DFT results

[r2SCAN+rVV10 shifted to the HSE06 gap] P₂O₃ [P2₁/c, #14]: refractive index at long wavelengths = 1.81, electronic permittivity = 3.29, refractive index at 589 nm = 1.85, birefringence at long wavelengths = 0.128, birefringence at 589 nm = 0.145, Abbe number = 30
[DFT (r2SCAN)] PdMnYSi₂ [I4̄m2, #119]: net magnetic moment = 0.00 μB per atom
[DFT (r2SCAN)] Pd₈Sb₂As [C2/m, #12]: nearest neighbours (Pd–As) = 2.49 Å, nearest neighbours (Pd–Sb) = 2.62 Å
[r2SCAN+rVV10] C17H16HgO2S2 [P21]: volume = 10.2 Å³ per atom
[DFT (r2SCAN)] Al₈Cu₄Ca [I4/mmm, #139]: plasma frequency = 4.49 eV, rms Fermi velocity = 7.43 ×10⁵ m/s, resistivity times mean free path = 19.4 ×10⁻¹⁶ Ω m², lowest plasma frequency = 4.42 eV, highest plasma frequency = 4.52 eV, resistivity times mean free path along best axis = 19.1 ×10⁻¹⁶ Ω m²
[DFT (r2SCAN)] GdPdTl [P-62m]: states at the Fermi level = 0.54 per eV per atom
[r2SCAN+rVV10 shifted to the HSE06 gap] Ag₂TeCl₆ [R3̄, #148]: refractive index at 589 nm (across c) = 2.37, refractive index at 589 nm (along c) = 2.26
[hybrid DFT (HSE06)] KNiPaTe3 [P21/m]: theoretical band gap = 0.76 eV
[DFT (r2SCAN)] Au₂Ag₂Cu₃ [C2/m, #12]: colour CIELAB (L*) = 85, colour CIELAB (a*) = 3, colour CIELAB (b*) = 12, colour CIELAB (C*) = 12
[DFT (r2SCAN)] SnHfMg₂ [P4/mmm, #123]: resistivity times mean free path along worst axis = 16.5 ×10⁻¹⁶ Ω m²
[DFT (r2SCAN)] Ga₂InPd₂ [P3̄m1, #164]: permittivity at 633 nm (ε1) = 2.1, permittivity at 633 nm (ε2) = 27
[DFT (r2SCAN)] BiPt₂Te [P6̄m2, #187]: width of hyperbolic range = 0.00 eV, mean interband ε2 from 800 to 2500 nm = 63